{"compound": "Co(CO)(NO)* → Co(NO)* + CO* on Al/Co-terminated CoAl(110)", "method": "optB88-vdW//rev-vdW-DF2", "remark": "the same calculation in rev-vdW-DF2 missed its lab check", "activation energy from the adsorbed reactant [eV]": 0.28}
{"compound": "the reaction Rh(EtCp)(chd)* → Rh(chd)* + (EtCp)* on Rh(111)", "system": "chd: 1,3-cyclohexadiene", "method": "rev-vdW-DF2", "remark": "this method missed its lab check; the path may rise further; only an estimate, as no saddle converged", "activation energy from the adsorbed reactant [eV]": 0.37, "transition-state energy referenced to the vapor-phase reactant [eV]": -1.13}
{"compound": "O loss from RuO(acac)* to give Ru(acac)* and O* on Ru(10-15)", "system": "acac: acetylacetonate", "method": "r²SCAN+rVV10//rev-vdW-DF2", "remark": "the same calculation in rev-vdW-DF2 missed its lab check", "activation energy from the adsorbed reactant [eV]": 0.69}
{"compound": "the reaction CH3NH* → CH2NH* + H* on Co/Si-terminated CoSi2(110)", "method": "rev-vdW-DF2", "remark": "this method missed its lab check", "activation energy from the adsorbed reactant [eV]": 0.97}